Computed values

- OH-terminated amorphous SiO$_2$ (restructured, HF uptake of 2.8 molecules nm⁻²), 1.45 nm² supercell: r2SCAN+rVV10 (remark: a rebuilt layer, which a real surface needn't reach; from a provisional projection; one patch of a glass that a learned potential made) mean F-Si ICOHP for added F bonded to 1 Si -9.05 eV, mean ICOBI per F–Si bond, added F with 1 Si neighbours 0.67